| formula | case | functional | remark | isotropic ¹⁷⁷Hf hyperfine coupling a [MHz] | axial ¹⁷⁷Hf hyperfine coupling b (A∥ = a + 2b) [MHz] |
|---|---|---|---|---|---|
| monoclinic HfO2 | osmium dopant on a hafnium site, charge 0, spin 1, about C1 symmetry, nucleus: Hf with 7 O at 2.04 to 2.22 Å, 3.17 Å from the atom with the most spin | HSE | hardly checked against measurements for such a metal; the isotropic part lacks core polarization | 11.4 | 0.47 |